First-principles data

Crystal; System; Method; Remark; Harmonic wavenumber (intensity-weighted mean) [cm-1]
Q³ α-cristobalite SiO2(101) surface (4.9 SiOH nm⁻²); "band of the bend of OH bonded to Hf and Si (mixed with the Si-O stretch of OH bonded to Si; bend of OH bonded to Si; the higher in wavenumber of 2 such; 2 modes per cell) at the reacting site before the step Hf-O-H* + TiCl4 → Hf-O-TiCl3* + HCl (earlier: HfCl4 binds at O-H and loses Cl as HCl, then H2O replaces the grafted group's Cl with OH, releasing HCl (three times)), slab model with a cell area of 1.6 nm²"; PBEsol; such values missed their lab check in r2SCAN+rVV10; 972